When the gas-phase oxidative addition Pt(CH3)2(cod) + CH4 → PtH(CH3)3(cod) (cod: 1,5-cyclooctadiene) is calculated with ωB97X-D3(BJ) (remark: the path may end in a higher isomer of the product), the C–H distance in the product (broken bond) is 3.74 Å, the Mayer bond index for the cleaved C-H bond in the product is 0.12, the product Pt-C bond length (bond formed by the reaction) is 2.16 Å, the Mayer bond order (MBO) of the newly formed Pt–C bond in the product is 0.81, the product Pt-H bond length (bond formed by the reaction) is 1.61 Å and the Mayer bond order (MBO) of the newly formed Pt–H bond in the product is 0.74.
When model 2 of the a-SiO2/a-InGaZnO4 interface with a nearby O vacancy and added H (at a depth of 3.2 Å in amorphous InGaZnO4 from interface 1) is calculated with r2SCAN (remark: one site in one model; the passivant doesn't stay bonded at the defect; this method missed its lab check), the O-H bond length, charge state +3 is 0.980 Å, the harmonic O-H stretching-mode wavenumber (q = +3) is 3487 cm⁻¹, the anharmonic ν(O-H), q = +3 is 3256 cm⁻¹, the harmonic O–deuterium stretch wavenumber, q = +3 is 2538 cm⁻¹ and the anharmonic O–D stretching-mode wavenumber (q = +3) is 2417 cm⁻¹.
We ran r2SCAN on r2SCAN+rVV10 geometries on a surface Al atom (bonded to F and 3 O, and to C of the adsorbate; 1.4 Å below the adsorbate-free surface's top heavy atom) beside intact adsorbed AlMe3 on amorphous Al2O3 with 7.2 F per nm² (coverage 0.90 per nm²) (remark: one small patch, and a learned potential made the glass; the surface is metastable, as it has a lower form; partly dissociated, with a bond stretched by over 18%; at best metastable, as a reacted form is lower; a bond of the surface opens) and found that its Bader effective charge of aluminum in the ground state is 2.48 e and its final-state Bader charge of Al, including the core-hole charge is 2.80 e.
When bismuth replacing hafnium in zircon-type HfSiO4 (energetically preferred configuration in each charge state) is calculated with r2SCAN (remark: not checked against measurements), the trace of the relaxation volume tensor for q = -1, E_F at the VBM is 14.7 Å3, the charge-state -1 relaxation volume, Fermi level pinned to the conduction band edge is 10.7 Å3, the strain derivative of the defect formation energy, dE_f/dε, for biaxial tension in the (001) plane, q = -1, E_F at the VBM is -288 meV/% and the slope of defect formation energy vs. tensile strain, uniaxial stress along [100], charge -1, Fermi level at the valence band edge is -137 meV/%.